First-principles data

Compound & Space group & Theory & Formation energy [eV/atom] \\
\hline
AlGeTe & R-3m & r2SCAN+rVV10 & -0.33 \\